Pt6TaZn (space group P4/mmm, no. 123)
functional: r2SCAN
average Bader charge of Ta: 1.89 e
average Bader charge of Pt: -0.44 e
average Bader charge of Zn: 0.75 e

CuSbTe3Tl (space group P21/m, no. 11)
functional: r²SCAN+rVV10
worst-axis resistivity scaling figure of merit ρ0 × λ: 108 ×10⁻¹⁶ Ω m²

Hf4RhGa3 (space group Pmm2)
functional: r2SCAN
hyperbolic bandwidth: 0.00 eV
⟨ε2^inter⟩ (800–2500 nm): 44

C7H10Cl2F6N3O4P3 (space group P21, no. 4)
functional: r²SCAN+rVV10
average Bader charge of C: 0.79 e
average Bader charge of H: 0.08 e
average Bader charge of P: 3.63 e
average Bader charge of O: -1.37 e
average Bader charge of N: -2.16 e
average Bader charge of Cl: -0.64 e

Ga2IrRh (space group Fm-3m, no. 225)
functional: r2SCAN
average Bader volume of Rh: 15.7 Å3
average Bader volume of Ir: 18.6 Å3
average Bader volume of Ga: 10.3 Å3

NbRu6Y5 (space group Immm, no. 71)
functional: r2SCAN
volume: 18.8 Å3/atom

F2Sr (space group P-62m, no. 189)
functional: r2SCAN
r2SCAN-calculated gap in the absence of spin-orbit effects: 7.70 eV

Y2O2S (space group Immm)
functional: r²SCAN shifted to the HSE06 gap
optical absorption edge at 1 μm⁻¹ (direct transitions only): 4.79 eV
theoretical optical absorption onset relative to Eg: 0.66 eV
optical absorption edge at 10 μm⁻¹ (direct transitions only): 5.08 eV
direct absorption coefficient at 589 nm: 0.00 per μm
maximum theoretical PV efficiency for a 0.5-micrometer-thick absorber (direct absorption only): 0.0 %

BrNRa2 (space group R-3m, no. 166)
functional: HSE06
theoretical band gap Eg: 1.54 eV

AgAl5LaPt (space group Imm2, no. 44)
functional: r2SCAN
ΔEf: -0.62 eV/atom

SrNiRh (space group Imma)
functional: r2SCAN
incompressibility: 98 GPa

P2TiV (space group P-3m1, no. 164)
functional: r2SCAN
incompressibility: 126 GPa

I2Mg (space group R-3m, no. 166)
functional: r²SCAN+rVV10
number of 5p electrons per iodine atom in filled states: 5.6
DOS-weighted average of E − E_VBM over occupied I 5p states: -1.52 eV

Au4HfZn3 (space group P4/mmm, no. 123)
functional: r2SCAN
remark: metallic, and in good metals electrons carry most of the heat
B/G: 5.33
longitudinal wave velocity: 3.43 km s⁻¹
speed of sound (transverse waves): 1.33 km s⁻¹
average elastic wave velocity vm: 1.51 km s⁻¹
θ_Debye: 175 K
κ_min: 0.52 W/(m·K)

RbKEu2Bi2 (space group P4mm)
functional: r²SCAN+rVV10
ΔEf: -0.80 eV/atom

CaPt2Si2 (space group I4/mmm, no. 139)
functional: r2SCAN
450 nm reflectance: 38 %
550 nm reflectance: 58 %
633 nm reflectance: 60 %
650 nm reflectance: 61 %